Simulation summary

We ran LAK ΔSCF on r²SCAN geometries on an O atom (neighbours Ga at 1.85 Å (which has 4 O), Zn at 1.94 Å (4 O), In at 2.17 Å (5 O), In at 2.31 Å (5 O)) in a-InGaZnO4 at a low density of 4.75 g/cm³ (defect-free, quenched sample 4) (remark: not checked against measurements; a learned potential made the glass) and found that its oxygen 1s core-level binding energy minus its mean value in the film without defects is 0.41 eV.